Compound; Space group; Case; Functional; Remark; Result; experimental value
YTe; P63/mmc; -; r²SCAN+rVV10; -; incompressibility 67 GPa; YTe (phase not stated): bulk modulus = 67 GPa
GdScWO6; Pna21; -; r2SCAN; the magnetic order is undecided; "largest atomic magnetic moment 6.87 Bohr magnetons; volume magnetization μ_0M 0.00 T; energy gain of the FM state over the most stable alternative spin configuration 0.0 meV per magnetic atom"; -
BaRu3PtAs12; R-3; temperature: 300, grain: 50; Boltzmann equation in PET-MAD, on a structure that the potential relaxed and DFT didn't; -; "Tr(κ_L)/3 at 300 K (BTE, ML interatomic potential) 11.28 W m-1 K-1; highest principal lattice thermal conductivity at 300 K from the Peierls–Boltzmann equation with a machine-learned force field 11.94 W m-1 K-1; lowest principal lattice thermal conductivity (LTC) at 300 K from a phonon BTE calculation with a machine learning potential (MLP) 10.95 W m-1 K-1; ratio of largest to smallest principal lattice thermal conductivity at 300 K from the phonon Boltzmann equation with a machine-learnt potential 1.09; mean lattice contribution to the thermal conductivity at 300 K with all elements monoisotopic (Boltzmann equation, machine-learnt potential) 11.40 W m-1 K-1; MLIP-predicted mean relative line width of the phonon modes at 300 K from the Peierls-Boltzmann equation 0.33 %"; -
ZnGaAl2; R3m; -; r²SCAN+rVV10, from the Fermi surface; -; mean free-carrier plasma frequency ω_pl 10.91 eV; -
Ni2Ir2Pt; C2/m; -; r2SCAN; -; computed electronic band gap 0.00 eV; -
Rb3BSe3; P63/m; -; HSE06; -; volume per atom 38.2 A^3/atom; -
Co2OsSi4; I41/a; (103) surface, no spin; r2SCAN; -; surface energy 1.92 J m-2; -
MgHfB4; P6/mmm; -; r2SCAN; -; "ρ_ph(300 K) along the most conductive axis 6.40 μΩ·cm; resistivity anisotropy ρ_max/ρ_min 1.21; Ziman resistivity ρ_e-ph at T = 77 K (r²SCAN) 0.46 μΩ·cm; r2SCAN relative temperature coefficient of the electron-phonon resistivity, d(ln ρ)/dT, at 300 K 0.549 % per K; Drude momentum relaxation time at T = 300 K calculated with r²SCAN 28.4 fs; ħω_p (r²SCAN) 4.88 eV"; -
SiO2; P4122; -; r2SCAN; -; crystal density 2.33 g/cm³; SiO2 (phase not stated): density = 2.65 g/cm³ (crystalline)
Pr2AlGe4; Pnma; -; PBEsol; -; incompressibility 76 GPa; -
Li3PS4; I-42m; -; r2SCAN; -; magnetic moment per atom 0.00 μ_B/atom; -
YNiBi; P42/mmc; -; r2SCAN; -; formation enthalpy -0.66 eV per atom; -
Tl2CuCdScTe4; C2/m; -; HSE06; -; computed smallest direct gap 1.60 eV; -
ordered MgCuSn0.5Ge0.5; P-4m2; -; r2SCAN; -; "lowest of the three principal plasma energies 6.46 eV; second-largest principal plasma energy ħω_p as a fraction of the largest 1; total solar absorptance of a smooth, flat surface 31 %; daylight transmittance at a film thickness of 10 nm 78 %; negative of the ratio of the real to the imaginary part of the permittivity at 633 nm 1.87; reflectance R at λ = 633 nm 68 %"; -
K5Li2Sr2Te3; P-3m1; spin-orbit: if heavy; the bands' velocities (r²SCAN, with PBEsol's spin-orbit correction); -; bare plasma frequency from the r2SCAN functional, after any correction for spin-orbit effects 2.45 eV; -
InAlTe2IBr; P3m1; -; HSE06; -; computed electronic band gap 2.07 eV; -
Ho6Nb4O15; P1; temperature: 300; Boltzmann equation in PET-OMat, on a structure that the potential relaxed and DFT didn't; -; "relative coherence contribution to the lattice thermal conductivity at 300 K (BTE, machine-learned potential) 7.81 %; relative contribution of four-phonon processes to the scattering of heat-carrying modes at 300 K, from the Boltzmann transport equation with a machine-learned potential 5.5 %; phonon mean free path at 50% cumulative lattice thermal conductivity at 300 K (BTE, machine-learning potential) 19.2 nm; κ_L along a at 300 K (MLIP, BTE) 8.92 W m-1 K-1; MLIP-BTE κ_l ∥ b at 300 K 9.26 W m-1 K-1; c-axis phonon thermal conductivity κ_ph at T = 300 K (Boltzmann transport equation, MLFF) 2.45 W m-1 K-1"; -
KNaGa2BiSb7; Pmn21; temperature: 600, bands: hse06, carriers: electrons, doping: 19; r²SCAN's bands fitted to HSE06's (with spin-orbit coupling); -; E_CBM − E_VBM of the bands used (HSE06+SOC) 0.62 eV; -
CaO2; I4/mmm; -; HSE06; -; computed smallest direct gap 5.00 eV; -
Cd2SeS; Pna21; -; r2SCAN; -; incompressibility 56 GPa; -
Sn5Te7; C2/m; -; r²SCAN, intrinsic part, bands filled at 300 K; -; "r²SCAN intrinsic SHC for a spin current polarized along its flow direction 161 ħ/e S/cm; spin Hall conductivity (r2SCAN) 60 ħ/e S/cm"; -
Hg2TeF5; Cm; -; r²SCAN+rVV10; -; "crystal density 6.86 g/cm³; decomposition energy (negative if stable) 20 meV/atom; cohesive energy 2.78 eV per atom; density of states at the Fermi level 0.02 per eV per atom"; -
YNiAs; P63/mmc; -; PBEsol; -; volume per atom 17.6 A^3/atom; -
PbGe2I6; R-3; -; r²SCAN+rVV10; -; volume per atom 37.8 A^3/atom; -